Computed values

Mg2CdZnO4 (P3m1, trigonal) / PBE+D3(BJ) (remark: doubtful) / mean electronic dielectric constant ε∞ 4.098
Ti2GaAl (Pmmm, orthorhombic), (110) slab, thickness t = 9.3 Å / PBE / surface energy 1.63 J m⁻²
Ga4SeS3 (Pm, monoclinic) / PBE+D4 / calculated largest energy gap near the Fermi level 1.735 eV / calculated gap between the highest occupied and lowest unoccupied levels 1.735 eV
pyrite-type PdSe2, (001) slab, thickness t = 12.5 Å / PBEsol / mean density of states in a window of roughly ±0.2 eV centred on EF 0.454 states/eV per atom
orthorhombic MgSiN2, (100) slab, thickness t = 7.9 Å / AM05 / electron affinity (EA) 2.30 eV
PtNiAl3 (P3m1, trigonal), (11-20) slab, thickness t = 8.3 Å / LDA / vacuum work function 4.92 eV
SrPb2BaHF7 (Amm2, orthorhombic) / LAK (remark: doubtful: it includes the strain energy of another functional's geometry) / enthalpy of formation -3.10 eV atom⁻¹
LaCuOS (P4/nmm, tetragonal), (100) slab, thickness t = 4.0 Å / PBE / mean nearest-neighbour distance 2.291 Å / slab thickness between the outermost nuclei 2.715 Å / minimum interatomic distance 2.277 Å
WMoS3Te (P-6m2, hexagonal), Br at the S position (site 1 of 3), 1 of 18 replaced / PBE+D3(BJ) / energy of substitution 1.90 eV
AlNbO4 (Pnc2), neutral Nb vacancy, 48-atom cell / r2SCAN / total spin moment per cell 5 Bohr magnetons / largest single-site spin moment (m_max) 1.030 Bohr magnetons
W3Ag (Pm-3m, cubic), (111) slab, thickness t = 9.2 Å / BLYP / calculated bandgap energy 0.00 eV
Rb4HCl3 (P4/mmm, tetragonal), (110) slab, thickness t = 16.1 Å / HSE06@PBE / calculated bandgap energy 3.85 eV